Calculated properties

When a V_N–H pair near the Si3N4/GaN heterointerface on the polar faces (depth 6.0 Å in the GaN, N-polar (000-1) face against Si3N4, interface 2) is calculated with r2SCAN (remark: one site in one model; the passivant doesn't stay bonded at the defect; not checked against measurements), the E_B for H relative to H_i 4.9 Å into GaN (E_F at GaN VBM, E_B > 0 bound) is 0.00 eV and the binding energy of H (positive for bound) referenced to the H interstitial 4.9 Å deep in GaN, E_F at midgap of GaN is 0.00 eV.

When P_{O} in beta-Ga2O3 (C2/m) (O site with 3 Ga ligands, mean bond length 1.87 Å, net spin moment 1 μB when the charge is +2 and 0 μB when it is +1, metastable geometry at charge +2) is calculated with HISS (remark: one charge is never the lowest (negative U); the host also self-traps holes; such barriers missed their lab check, and real ones can be far lower), the Marcus hole-capture barrier, q = +1 is 0.02 eV.

When the reaction Cd* + 2 F* + Si(CH3)3(OCH3)(g) → Cd vacancy + CdF(OCH3)(g) + SiF(CH3)3(g) at a top Cd atom (originally bonded to 7 F) on CdF2(111) (1.50 nm² cell) is calculated with HSE06-D3(BJ)//r2SCAN+rVV10 (remark: r2SCAN+rVV10 missed its lab check on which materials etch), the overall reaction energy per removed atom is 4.10 eV.

We ran G0W0@ωB97X-D3(BJ)//ωB97X-D3(BJ) on gaseous GeH3(vinyl) (name: vinylgermane) and found that its vertical ionization energy from occupied level 1 (counted from the HOMO, degenerate levels as one) is 10.4 eV, its vertical ionization energy from occupied level 2 (counted from the HOMO, degenerate levels as one) is 11.3 eV, its vertical ionization energy from occupied level 3 (counted from the HOMO, degenerate levels as one) is 12.4 eV, its vertical ionization energy from occupied level 4 (counted from the HOMO, degenerate levels as one) is 14.3 eV, its vertical ionization energy from occupied level 5 (counted from the HOMO, degenerate levels as one) is 15.8 eV and its vertical ionization energy from occupied level 6 (counted from the HOMO, degenerate levels as one) is 18.1 eV.

When a shorted capacitor of polar (Pca21) ZrO2 (111) between Ru(0001) electrodes (6 cation planes thick, hcp Ru strained to fit the film, abrupt single-domain model, polarization counted from cubic fluorite, with 1/2 O added and 1/2 H added for each outermost cation at its top interface, polarized toward the top interface) is calculated with PBEsol on r2SCAN+rVV10 geometries (remark: not checked against measurements; includes any change in the interface's reconstruction), the energy change from the stoichiometric interface relative to O2 and H2 at 0 K, uncorrected is -3.30 eV per OH added.

When a C atom (in C9H21O3Ti; bonded to 3 H and C; one of 6 alike) of reacted Ti(OiPr)4 (split into C9H21O3Ti (on Mo and O) and C3H7O (on Mo)) on Mo(110) slab with a p(2×1) array of O adatoms in threefold-coordinated hollows (½ monolayer) (adsorbed at an areal density of 0.55/nm²) is calculated with r2SCAN ΔSCF on r2SCAN+rVV10 geometries (remark: its lab check passed, but had no case like this; other products may be lower), the C 1s core-level binding energy relative to E_F (calibrated against one experimental peak) is 284.65 eV.

We ran HSE06-D3(BJ)//r2SCAN+rVV10 on the reaction La(CF3COO)3* → La vacancy + La(CF3COO)3(g) at a top La atom (originally bonded to 8 Cl) on LaCl3(10-10) facet (surface area of 1.96 nm² per cell) (remark: not checked against measurements) and found that its etch product desorption energy is 5.04 eV.

When [Sn(C6H5O7)(OH)2(H2O)]⁻ in aqueous solution (octahedral, singlet, ligand bound by 1 alcohol O and 2 carboxyl O, protonated at carboxyl O; ligand, in any protonation state: citrate) is calculated with ωB97M-V/SMD//B3LYP-D4 with no outer waters, the HOMO energy level (E_HOMO) is -9.867 eV, the energy of the lowest unoccupied molecular orbital (which may be diffuse) is 0.384 eV, the solvation energy ΔE_solv in implicit solvent is -333.8 kJ/mol and the electric dipole moment with respect to the center of mass is 12.67 D.

We ran ωB97M-V/SMD//B3LYP-D4 on the reaction HOCl + SiH(OH)2(SiH3) → HCl + SiH(OH)2(OSiH3) in aqueous solution (1 M in pure H2O, no dissociation, no explicit solvent waters) (remark: checked against only a few measurements) and found that its ΔG at 25 °C is -464.4 kJ/mol and its reaction energy (electronic, no ZPE or thermal corrections) is -472.6 kJ/mol.

When CH4 on β-Si3N4(0001) with 6.0 Cl and 6.0 NH per nm² (molecular adsorbate, areal density 0.67 nm⁻²) is calculated with rev-vdW-DF2//r2SCAN+rVV10 (remark: not checked against measurements), the adsorption energy (negative if bound) is -0.11 eV.

When the 14 O atoms (those within 4 Å of the defect) at an O vacancy holding one H (charge -1; as H on metal; the missing O was bonded to 2 In, 1 Ga and 1 Zn; nearest metals Zn at 2.0 Å, In at 2.2 Å, In at 2.3 Å, Ga at 2.5 Å and Ga at 3.3 Å) in amorphous In-Ga-Zn-O (In:Ga:Zn = 4:1:1) is calculated with r2SCAN (remark: not checked against measurements; a learned potential made the glass; it may ionize in a larger cell; metals trap two of the electrons, and in HSE06 such forms are almost never as stable as charge +1; without the cell's charged background, about 0.2 eV higher per unit of positive charge), the mean initial-state chemical shift in O 1s binding energy with respect to the same sites in the defect-free host is -0.08 eV.

We ran r2SCAN+rVV10 on rescaled r2SCAN geometries on the bound Cl–vacancy pair, with the vacancy on the Si site, in Si2W (I4/mmm) (Cl coordinated by 5 W and 5 Si, vacancy formation energy included, Cl referenced to Cl2 gas and removed Si to elemental Si) (remark: not checked against measurements; vacancy energies converge slowly with the cell's size in this crystal) and found that its dissolution energy neglecting zero-point vibrations is 4.00 eV and its E_sol incl. r2SCAN ZPE is 4.04 eV.

When Pca2₁ ZrO2 with Y on 6.25% and Mo on 3.12% of the cation sites (cell and ions relaxed to zero stress, single Zr29Y2MoO64 SQS cell) is calculated with r2SCAN+rVV10, the average AIM (Bader) charge of Y is 2.25 e, the average AIM (Bader) charge of Zr is 2.69 e, the average AIM (Bader) charge of Mo is 2.85 e and the average AIM (Bader) charge of O is -1.33 e.

When polar orthorhombic (Pca21) HfO2 with Gd on 12.5% of the cation sites and compensating vacancies on 3.12% of the O sites (epitaxially strained to the (001) plane of the polar phase at 0% biaxial strain, in its own lowest-energy orientation, single Hf28Gd4O62 SQS) is calculated with r2SCAN (remark: not checked against measurements), the shortest axis of the pseudocubic unit cell is 5.077 Å, the middle pseudocubic lattice parameter is 5.134 Å and the longest pseudocubic lattice parameter is 5.274 Å.

When InN (space group P63mc) doped with 2.0×10²¹ cm⁻³ Sn (6.25% of the In sublattice) (periodically doped with neutral impurities, r2SCAN cell parameters from before doping, excluding SOC) is calculated with HSE06 on r2SCAN geometries (remark: not checked against measurements), the band velocity at E_F normalised to the undoped value after correction for band folding by the dopant array is 1.02, the Bloch character of the unfolded band at the Fermi energy is 96 %, the Sn character of the band at the Fermi surface is 4.2 % and the site-projected band weight at the Fermi surface (replaced atom, before doping) is 2.5 %.

When the gas-phase oxidative addition Cu(acac) + N2H4 → Cu(acac)(NH2)2 (acac: acetylacetonate) is calculated with ωB97X-D3(BJ), the Hirshfeld stockholder charge of the first reactant's copper atom is 0.41 e, the nitrogen-nitrogen internuclear separation in the reacting bond of the second reactant is 1.42 Å, the Mayer bond order (MBO) of the second reactant's reacting N–N bond is 1.08 and the second reactant's Hirshfeld charge on the reaction-site nitrogen atom is -0.23 e.

We ran PBEsol on Sn-doped zinc-blende Zn0.67Mg0.33O (4.17% of cation sites) with 4.17% compensating cation vacancies (cell and ions relaxed to zero stress, single Zn28Mg16Sn2O48 SQS cell) (remark: not checked against measurements) and found that its cell length a is 4.582 Å.

When zinc blende AlN co-doped with 8.33% Li and 8.33% Ta on the cation sites (cell and ions relaxed to zero stress, single Al40Li4Ta4N48 SQS cell) is calculated with LDA (remark: not checked against measurements), the ΔE relative to wurtzite is 12.9 meV per formula unit.

We ran PBEsol ΔSCF on r2SCAN+rVV10 geometries on a surface Ga atom (bonded to 3 N, and to O of the adsorbate; 0.1 Å below the adsorbate-free surface's top heavy atom) beside intact adsorbed H2O2 on bare GaN(10-10) (coverage 1.01 per nm²) (remark: its lab check passed, but had no case like this; its calibration, in a metal, may not carry over; at best metastable, as a reacted form is lower) and found that its E_B(Ga 2p3/2) (adsorbate-free surface E_vac = 0, calibrated to one experimental line) is 1121.93 eV.

When the band of the bend of OH bonded to Si (one mode per cell) at the reacting site before the step O-H* + SiMe3(NMe2) → O-SiMe3* + HNMe2 on α-quartz SiO2(10-10) with 7.6 vicinal silanols per nm² (in-plane cell area of 1.3 nm²) is calculated with PBEsol (remark: not checked against measurements; rough, from few k-points), the in-plane infrared intensity I_x + I_y per cell is 120 km/mol.

We ran HSE06 on a Mg_{Si}-Ti_{Si} pair in 4H-CSi (4H polytype, charge 0, spin 1, on the quasi-cubic site of Si and the quasi-cubic site of Si, about C1 symmetry, nucleus: Si with 4 C at 1.85 to 1.88 Å, 1.85 Å from the atom with the most spin) (remark: the ground state is unsure) and found that its site spin magnetisation (Voronoi-cell integration) is 0.000 electrons, its site-projected net spin of s character (PAW sphere) is -0.003 electrons, its integrated p spin density inside the atomic PAW sphere is -0.006 electrons and its integrated d spin density inside the atomic PAW sphere is 0.009 electrons.

We ran r2SCAN-D4//ωB97X-D3(BJ) on the reactant-side complex (gas-phase ligand exchange, VOCl3 + AlI3 → VOCl2I + AlClI2) (S = 0) (remark: not checked against measurements) and found that its enthalpy change from the free reactants at 298 K is -67.6 kJ/mol.

When hydrogen loss from adsorbed CH3CH (CH3CH* → CH2CH* + H*) on the Si/Ti-terminated C54-TiSi2(131) slab with bulk axes a < b < c is calculated with RPBE//rev-vdW-DF2, the activation barrier relative to the adsorbed reactant is 0.73 eV.

When Cl on O's site next to F on O's site in alpha-Al2O3 (R-3c) (charge -1, spin 1/2, about C1 symmetry, nucleus: F with 3 Al at 1.80 to 2.03 Å and 1 O at 2.06 Å, part of the defect, 1.8 Å from the atom with the most spin) is calculated with HSE06 (remark: this charge is never the stable one), the site spin magnetisation (Voronoi-cell integration) is 0.048 electrons and the integrated p spin density inside the atomic PAW sphere is 0.021 electrons.

When Si migration by the vacancy mechanism in MoC (P-6m2) (on C's site, paired with a vacancy of C) is calculated with r2SCAN (remark: this method missed its lab check), the Q at fixed vacancy concentration is 2.39 eV.

We ran r2SCAN+rVV10 on SiH3(NiPr2) on unpassivated GaAs(110) (molecular adsorbate, areal density 0.74 nm⁻²) and found that its shortest adsorbate–surface H–Ga distance is 1.88 Å, its largest Δr(Si–H) upon adsorption is 0.073 Å and its largest Δr(Si–N) upon adsorption is -0.020 Å.

When CH3OH* → CH2OH* + H* on Hf/N-terminated HfN(100) is calculated with optB88-vdW//rev-vdW-DF2 (remark: not checked against measurements), the ΔE_r (each adsorbed species calculated separately) is -0.37 eV.

When Ta on Hf's site near the interface of monoclinic HfO2(001) on amorphous SiO2 (1.0 Å from interface 2 on the m-HfO2 side, 7-fold O-coordinated site) is calculated with HSE06 (remark: one site in one model; this method missed its lab check), the optical level for charge -1 to 0, above the valence-band maximum of monoclinic HfO2 is 4.79 eV, the E_relax after vertical transition (-1 → 0) is 0.89 eV and the mass-weighted structural difference between the equilibrium geometries in charge states 0 and -1 is 2.5 amu^½ Å.

We ran transition-state theory on rev-vdW-DF2//r2SCAN+rVV10 on the reaction SiH3* → SiH2* + H* (further dissociation; following SiH3(NiPr2) → SiH3* + NiPr2*; the grafted Si is bonded to one Ge of the surface) on bare Ge(100), with buckled dimers (p(2×2)) (1.28 nm² cell) (remark: not checked against measurements; a lower path may exist; a spin crossing wasn't calculated; a structure isn't fully relaxed; its electronic state is in doubt) and found that its log10 of k in 1/s for the activated step at a temperature of 100 °C is -4.8, its log10 of k in 1/s for the activated step at a temperature of 200 °C is -1.0, its log10 of k in 1/s for the activated step at a temperature of 300 °C is 1.5 and its log10 of k in 1/s for the activated step at a temperature of 400 °C is 3.3.

We ran HSE06 on r2SCAN geometries on an In atom (bonded to 4 O; to 5 O without the defect; 2.39 Å from the defect) at an O vacancy with one H 2.9 Å away (charge -1; as H on metal; the missing O was bonded to 2 In and 2 Ga; the metals nearest to the vacant site are Zn at 0.9 Å, In at 2.2 Å, In at 2.4 Å, Ga at 2.6 Å and Zn at 3.4 Å) in amorphous In-Ga-Zn-O (In:Ga:Zn = 2:3:1) (remark: such values missed their lab check, which had only other elements; a learned potential made the glass; metals trap two of the electrons, and in HSE06 such forms are almost never as stable as charge +1) and found that its C_Q (e²qQ/h) of ¹¹⁵In is -134 MHz.

We ran ωB97M-V/C-PCM//B3LYP-D4 on the breaking of the Y-O bond in a cluster model of Y2O3, Y(OH)2(H2O)-OY(OH)2(H2O), on reaction with OH⁻ in the aqueous phase (3 extra explicit H2O, [etchant] = 1 M, hydrolysis pathway) (remark: this method missed its lab check; includes the metal's uptake of water; the metal may hold too few waters; forms with a further bridge, which can be much lower, were left out) and found that its free energy of the product complex with respect to the isolated reactants at 25 °C is -96.2 kJ/mol.

We ran PBEsol on r2SCAN+rVV10 geometries on a free-standing (101) film of 8 cation layers cut from monoclinic (P21/c) Hf0.5Zr0.5O2 (Hf and Zr in alternate planes, with 2 H2O taken up on each face per 41 Å² cell) (remark: the same calculation in r2SCAN+rVV10 missed its lab check) and found that its γ_surf (mean of both faces, relative to the crystal and free H2O at 0 K) is 0.30 J/m^2 and its E_ads per H2O on the clean slab (negative if exothermic) is -1.769 eV.